Simulation summary

monoclinic Cu₂HgSiSeTe₃ in Cm, 50% unlike-species pairs, Cm ordering | PET-MAD-S 1.6 (machine-learned potential) | formation energy -0.12 eV/atom
Sn5S2Se3 in I4/mmm | LDA (remark: doubtful: it includes the strain energy of another functional's geometry) | formation energy -0.52 eV/atom